DFT results

Calculations on Ni at a Σ3(110) twist GB in bcc Mo (Γ = 1/0.84 atoms/nm²) with r2SCAN meta-GGA (remark: this method missed its lab check) yield a segregation energy at the most stable site, relative to a substitutional site in bulk Mo (negative = favorable segregation) of -0.40 eV.